crystal & space group & functional & volume [Å³ per atom] \\
\hline
Li6MgV3O3H6F23 & #146 & hybrid DFT (HSE06) & 25.3 \\
W2Si & #140 & DFT (r2SCAN) & 14.4 \\
CoPd3 & #187 & DFT (r2SCAN) & 14.1 \\
NaCoTaO4 & #60 & r2SCAN+U & 11.9 \\